Calculated properties

According to PBE, Sn3SiGe4 (P-43m) has a DOS within ~0.2 eV of E<sub>F</sub> of 0.025 states/eV per atom.

According to PBEsol, Th (No. 229) has a DOS within ~0.2 eV of E<sub>F</sub> of 1.536 states/eV per atom, an average band velocity magnitude at E<sub>F</sub> of 5.225 10⁵ m/s and an energy relative to the face-centred cubic (fcc) structure of 136.9 meV atom⁻¹.

At the PET-OMAD-S (machine-learned potential) level, ordered Sn<sub>1.5</sub>Ge<sub>1.5</sub>N<sub>4</sub> (No. 5) (remark: without LO-TO splitting) shows a highest Γ-point phonon frequency of 791 cm^-1.

According to PBE, ordered W<sub>0.5</sub>Mo<sub>0.5</sub> (No. 67) (-1% (010) biaxial strain) has a DOS within ~0.2 eV of E<sub>F</sub> of 0.548 states/eV per atom, an average band velocity magnitude at E<sub>F</sub> of 7.220 10⁵ m/s, an E(ε) − E(0) of 4.817 meV atom⁻¹ and a mean in-plane normal stress in the tension-positive convention of -4.944 GPa.